Computed values

Compound, Case, Method, Remark, E(TS) w.r.t. isolated passivated site (q = 0) + gas-phase H₂ [eV]
"near-interface N dangling bond with mixed back bonds (two Si, one Ga) for Si₃N₄ on polar-oriented Al₀.₂₅Ga₀.₇₅N", "1.4 Å into the amorphous Si3N4 from interface 1, the metal face, (0001), of Al0.25Ga0.75N against Si3N4, total charge 0, reaction: N-H + H′2 → N-H′ + HH′", RPBE, "one path at one site in one model; more than one step, with one saddle converged; not checked against measurements", 2.43